NiAcGe2 [No. 59] / DFT (r2SCAN) / ΔHf: -0.70 eV/atom
monoclinic silicon arsenide (20-1) [No. 12] / HSE06, with the vacuum from r2SCAN+rVV10 / E_vac − E_VBM (HSE06): 4.94 eV / hybrid-functional (HSE06) electron affinity at the most stable facet: 3.78 eV
ThBi2 [P4/nmm], (111) surface / DFT-PBE / work function: 4.00 eV
Rb4Zr6SbTe11 [Pm], (100) surface / DFT (r2SCAN) / surface energy per unit area: 0.27 J/m²
Ru2La [No. 194] / DFT-PBE / magnetization M: 0.00 μB/atom
ZnBa2Ge2S7 [No. 113] / DFT (r2SCAN) / mass density: 3.60 g/cm3 / E_compound − E_competing phases: 14 meV atom⁻¹ / cohesive energy: 4.10 eV/atom
FeRuP [Pnma] / DFT (r2SCAN) / atomic volume: 11.8 A^3/atom
AcPt2Si2 [C2/m] / DFT (r2SCAN) / ΔHf: -1.08 eV/atom
YRbSe2 [No. 166], As_Se defect / the study of a defect (r2SCAN+rVV10, against HSE06's band edges, with one trapped carrier's self-interaction removed) / energy of formation of the defect with the Fermi energy at the gap centre, in the growth limit that favours it: 0.92 eV / photon energy at the emission maximum: 1.17 eV / defect capture barrier Eb (classical): 0.78 eV
ScSiTe (010) [No. 63] / DFT-PBE / work function: 5.09 eV
GaSb incorporating 40% AlSb and 10^17.3 beryllium atoms per cm³, grown at 400 °C with anion share 0.65 under a hydrogen pressure of 10^−3 bar and subsequently heat-treated at 350 °C / HSE (33% exact exchange) defect energies in mass action / base-10 logarithm of the hole concentration per cm³: 17.26 / supersaturation (μ − μ_sat): -0.429 eV
BaLiN (10-12) [No. 194] / DFT-PBE (remark: perhaps lowered by a distortion) / surface energy per unit area: 0.07 J/m²
β-Cu4BaS3 / DFT (r2SCAN) / computed band gap: 0.46 eV
SnCs2F4 (110) [No. 107] / r2SCAN+rVV10 (remark: perhaps lowered by a distortion) / surface energy per unit area: 0.18 J/m²
Ni2TbAs2 [No. 62] / DFT (r2SCAN) / mass density: 8.43 g/cm3 / E_compound − E_competing phases: 23 meV atom⁻¹ / electronic DOS g(EF): 0.52 per eV per atom
ZnK2O2 [No. 72], gap: HSE06, wavelength: 589, thickness: 500 / an independent-particle absorption spectrum (r2SCAN, shifted to HSE06's gap) / computed absorption onset offset E_onset − Eg: 0.07 eV / n at 589 nm: 1.77 / birefringence at 589 nm: 0.071
SrSbF5 [No. 57] / DD-r2SCANH with spin-orbit coupling / bandgap difference (lowest direct − fundamental, DD-r2SCANH): 0.21 eV
Tl knocked out of GaAs at −0.95% strain / PBEsol Born-Oppenheimer dynamics / displacement threshold Td: 8.59 eV
Cd2HgCl6 [No. 12] / r2SCAN+D4 / mass density: 4.64 g/cm3 / E_compound − E_competing phases: 12 meV atom⁻¹
Zn3PI3 [No. 6] / hybrid DFT (HSE06) / computed band gap: 3.07 eV
yttrium orthoaluminate perovskite / DD-r2SCANH with spin-orbit coupling / bandgap difference (lowest direct − fundamental, DD-r2SCANH): 0.00 eV
Li2BaO2 [Pnma] / DFT (r2SCAN) / bulk modulus B0: 75 GPa
La2Sb3Te (110) [No. 115] / r2SCAN+rVV10 / work function: 3.80 eV
carbon defect in Al15Ga21N36 / HSE06 configuration-coordinate curves (equal parabolas), with PBE+U band edges corrected to HSE06 / hole capture barrier ΔEb: 0.352 eV
InPdCl7 [No. 12] / r2SCAN+rVV10 / ΔHf: -0.92 eV/atom
ZrThSb [No. 139] / r2SCAN+rVV10 / atomic volume: 26.8 A^3/atom
W3CuS4 [No. 2], no spin / DFT (r2SCAN) / ΔHf: -0.50 eV/atom
NaAg2TaSe4 [I-42m] / r2SCAN+rVV10 / mass density: 6.18 g/cm3 / E_compound − E_competing phases: 3 meV atom⁻¹ / cohesive energy: 4.00 eV/atom
1T-Sc2CCl2 [P-3m1] / r2SCAN+rVV10 (remark: no self-trapped carrier was found) / self-trapping energy EST of a hole: 0.00 eV
La3Li4Ge4 (001) [No. 71] / DFT-PBE / surface energy per unit area: 0.96 J/m²
Sc4Ru7Ge6 [Im-3m] / DFT (r2SCAN) / magnetization M: 0.00 μB/atom
IrPtCl8 [No. 21], no spin / r2SCAN+rVV10 / ΔHf: -0.64 eV/atom